First-principles data

TiN(111), with a full layer of O in the places of the next N, and H on one O in three, F atom (in F4S, which has no bond to the surface; bonded to S; one of 2 alike) of reacted SF6 (split into F4S (with no bond to the surface) and 2 × F (on Ti)), coverage 1.08 per nm²
functional: r2SCAN ΔSCF on r2SCAN+rVV10 geometries
remark: not checked against measurements; an idealized termination; other products may be lower
ΔBE_initial(F 1s) vs. F bonded to S in SF6(g), with Φ of the adsorbate-free surface added: -0.69 eV

amorphous SiO2 surface at a coverage of 4.1 OH per nm², F atom (bonded to O of the surface) of reacted F2 (split into F (on Si) and FHO (with OH from the slab, with no bond to the surface)), θ = 0.69 nm⁻²
functional: r2SCAN ΔSCF on r2SCAN+rVV10 geometries
remark: not checked against measurements; one small patch, and a learned potential made the glass; the surface is metastable, as it has a lower form; other products may be lower
F 1s XPS shift, initial-state part (ref. F bonded to F in F2 gas): -1.21 eV

amorphous Al2O3 surface at a coverage of 7.2 OH per nm², F atom (in a molecule with no bond to the surface; bonded to S; F-S 1.57 Å) of intact adsorbed SF4, θ = 0.90 nm⁻²
functional: r2SCAN ΔSCF on r2SCAN+rVV10 geometries
remark: not checked against measurements; one small patch, and a learned potential made the glass; the surface is metastable, as it has a lower form; partly dissociated, with a bond stretched by over 18%; at best metastable, as a reacted form is lower
initial-state part of the F 1s shift (relative to F bonded to S in gaseous SF4, 1.66 Å from its heavy neighbour): 2.37 eV

Si(100)-(2×1) with two H atoms per dimer, one at each end, F atom (in F4S, which has no bond to the surface; bonded to S; F-S 1.56 Å; one of 2 alike) of reacted SF6 (split into F4S (with no bond to the surface) and 2 × F (on Si)), θ = 0.85 nm⁻²
functional: r2SCAN ΔSCF on r2SCAN+rVV10 geometries
remark: not checked against measurements; other products may be lower
initial-state contribution to the fluorine 1s chemical shift from fluorine bonded to sulfur in SF6 vapour: 0.15 eV